Simulation summary

- Si (Fd-3m), cleavage on the (311) plane: r²SCAN (remark: this method missed its lab check; leaves out plastic flow and lattice trapping) mode I critical stress intensity factor from the Griffith criterion, minimized over crack-front directions 0.72 MPa m^0.5, ideally brittle (Griffith) mode I toughness, maximised over crack front orientation 0.73 MPa m^0.5
- gas-phase dissociative electron attachment e⁻ + CH3CO → CH2=C=O⁻ + H, parent molecule: acetyl radical: CCSD(T)//ωB97X-D3(BJ) (remark: not checked against measurements) minimum energy thermochemically required for the reaction at 0 K 2.12 eV
- CH3NC(CH2)NCH3_ad → CH3NC(CH2)NCH2_ad + H_ad on RhSi(011) (MnP-type, Si-terminated, axes b < a < c): RPBE//rev-vdW-DF2 (remark: not checked against measurements) energy change of the surface reaction, each species adsorbed on its own 0.70 eV
- α-trisilicon tetranitride, manganese interstitial defect (Mn_i): DD-RSH-CAM (remark: a lower state may be missing; less sure for a partly filled d or f shell; this method missed its lab check) (2+/+) thermodynamic transition level above the valence band edge 4.90 eV, (2+/+) thermodynamic transition level below the conduction band edge 2.35 eV, (+/-) thermodynamic transition level above the valence band edge 5.67 eV, (+/-) thermodynamic transition level below the conduction band edge 1.58 eV